Calculated properties

Task: estimate the BLYP result for Zr substituting for Sc in LaScAl4 (F-43m) (1 in 4) (remark: doubtful: it includes the strain energy of another functional's geometry).
Answer: ΔE_sub 0.15 eV